With r2SCAN, we obtain for τ-boride B6Hf2Ni21 a shear modulus of 95 GPa and a Young's modulus of 253 GPa.
With r2SCAN+rVV10, we obtain for La4Pt3Te in Cmcm a shear modulus of 26 GPa and a Young's modulus of 69 GPa.
Calculations on Ag2HgPbS2Se2 in No. 5 with r2SCAN+rVV10 yield a shear modulus of 11 GPa and a Young's modulus of 30 GPa.
Calculations on In3La2Sn3 in No. 99 with r2SCAN yield a shear modulus of 21 GPa and a Young's modulus of 56 GPa.
With r2SCAN, we obtain for BiMgPt in No. 216 a shear modulus of 33 GPa and a Young's modulus of 88 GPa.
Calculations on YbAgSn in P-6m2 with r2SCAN+rVV10 yield a shear modulus of 40 GPa and a Young's modulus of 101 GPa.
Calculations on AlC2Ta3 MAX phase with r2SCAN yield a shear modulus of 171 GPa and a Young's modulus of 413 GPa.
Calculations on AsCuGeS in No. 31 with r2SCAN yield a shear modulus of 40 GPa and a Young's modulus of 101 GPa.
Calculations on Si2Ti3 in No. 127 with r2SCAN yield a shear modulus of 112 GPa and a Young's modulus of 270 GPa.
With r2SCAN+rVV10, we obtain for Cl3RbSc in No. 194 a shear modulus of 8 GPa and a Young's modulus of 22 GPa.
With r2SCAN+rVV10, we obtain for As3Sr2Zn2 in No. 12 a shear modulus of 38 GPa and a Young's modulus of 94 GPa.
With r2SCAN, we obtain for HgTi(BO3)2 in R-3 a shear modulus of 43 GPa and a Young's modulus of 118 GPa.